Calculated properties

Q: What does PW6B95-D3(BJ)//ωB97X-D3(BJ) give for the gas-phase ligand exchange Ni(CH2CHCH2)Cp + SiF4 → NiCpF + SiF3CH2CHCH2 (remark: not checked against measurements; spin-contaminated)?
A: The transition-state enthalpy at 298 K (relative to the separated reactants, singlet path, step 2 of 2) is 110.5 kJ/mol.

Task: estimate the optB88-vdW//rev-vdW-DF2 result for bond cleavage in SiF3CH3* to yield CH3* and SiF3* on the Si-terminated HfSi(210) slab (bulk cell with b < c < a) (remark: not checked against measurements).
Answer: reaction energy (each species adsorbed separately) 0.25 eV